r2SCAN+rVV10 gives I4/mmm WSi2(001) grown on I4/mmm Cs2HgO2(001) a shortest interfacial contact distance of 3.56 Å and an interfacial dipole shift of 1.82 eV.

a dielectric-dependent hybrid+SOC gives the SrTi0.75Sn0.25O3–La0.5Bi0.5Ga0.75Sc0.25O3 heterointerface, coherently strained to (001)-oriented NdGaO3 (remark: this method failed a lab check: barrier for electrons) a band offset CBM(second layer) − CBM(first layer) of 0.866 eV.